DFT-r2SCAN gives PtSi$_{4}$P$_{4}$ (P1) a shear modulus of 67.8 GPa, a Young's modulus of 168 GPa, a Poisson ratio of 0.24, a density of 4.44 g/cm³, a hydrostatic bulk modulus of 106 GPa and a universal anisotropy index of 0.77.
r2SCAN+rVV10 gives α-Li$_{2}$Te$_{2}$O$_{5}$ a shear modulus of 26.6 GPa, a Young's modulus of 63.2 GPa, a Poisson ratio of 0.19, a density of 4.77 g/cm³, a hydrostatic bulk modulus of 28.1 GPa and a universal anisotropy index of 3.4.